First-principles data

crystal & space group & system & functional & remark & result & lab value \\
\hline
3R-molybdenum(IV) selenide & R3m, no. 160 & sheet, 5-layer slab & revTPSS & - & calculated smallest direct gap 1.260 eV & bulk MoSe2 (2H, P63/mmc): smallest direct gap 1.69 eV (single crystal, 77 K, A exciton series limit, E perpendicular to c, exciton absorption series) \\
r-boron nitride & R3m, no. 160 & sheet, 3-layer slab & rev-vdW-DF2 & - & cleavage energy 0.39 J/m2 & - \\
PdPtSi$_2$(100) slab & Pmn2$_1$, no. 31 & 7.2 Å slab & revPBE & doubtful: it includes the strain energy of another functional's geometry & surface energy 1.35 J/m2 & - \\
Ga$_3$AlN$_4$ & P$\bar{4}$3m, no. 215 & - & r²SCAN & - & lattice constant a 4.471 Å & - \\
α-magnesium dihydride(100) slab & P4$_2$/mnm, no. 136 & 6.8 Å slab & HSE06@PBE & - & electron affinity 2.38 eV & - \\
Ti$_3$NbAl$_2$C$_2$ & P3m1, no. 156 & Cl on the C site ($\mathrm{Cl_{C}}$) (next to 6 Ti), 1/8 substitution & GGA-PBE & - & lattice constant a 3.095 Å; lattice constant c 13.85 Å; mean distance from the doped site to its 6 nearest neighbours 2.295 Å; change in volume per atom 1.672 % & - \\
iron palladium (FePd) & R$\bar{3}$m, no. 166 & Co on the Fe site ($\mathrm{Co_{Fe}}$), 1/16 substitution & GGA-PBEsol & - & substitution energy 0.00 eV & - \\
rock-salt ScN & Fm-3m & neutral N vacancy, 32-atom cell, Sc-rich & MACE-MPA-0 (machine-learned potential) & - & formation energy -0.62 eV & - \\
Mg$_2$Zn$_4$S$_3$Te$_3$ & Cm, no. 8 & - & GGA-PBEsol & - & hole mass (harmonic mean over directions) 0.321 m_e; shear modulus (Hill average) 20.95 GPa; Young's modulus (Hill average) 55.59 GPa; highest zone-centre vibration of the computed cell 353.1 cm⁻¹; energy of mixing from Mg2STe and Zn2STe in the P3m1 structure 6.857 meV/atom; Poisson's ratio (Hill average) 0.327 & - \\
elemental iron (Fe) & - & (111) film, t ≈ 12 Å, outermost Fe atoms replaced with Mn & GGA-PBEsol & doubtful & net magnetic moment 2.10 μB/atom & - \\
ZrBe$_5$ & R32, no. 155 & - & GGA-PBE & - & volume 11.7 Å³/atom & - \\
Zr$_3$TiC$_4$ & Pm$\bar{3}$m, no. 221 & neutral Ti vacancy ($\mathrm{V_{Ti}}$), 32-atom simulation cell, with respect to the elemental phases & GGA-PBEsol & - & formation energy 8.33 eV & - \\